First-principles data

We ran GW (G0W0 from PBE) on Pt$_{3}$Rb$_{2}$S$_{4}$ (space group Fmmm, No. 69) and found that its calculated band gap is 2.4 eV.
We ran HSE06+D3(BJ) on C$_{10}$H$_{10}$Cl$_{2}$CdN$_{6}$O$_{2}$ (space group P$\bar{1}$, No. 2) (P = 2 GPa) and found that its calculated band gap is 3.6 eV.